When CrP2S7 in C2, monoclinic is calculated with r2SCAN+rVV10, the compression modulus is 21 GPa.